When the reaction BH2OH* → BHOH* + H* on Mo(321) is calculated with rev-vdW-DF2 (remark: not checked against measurements), the reaction energy (each species adsorbed separately) is -0.53 eV.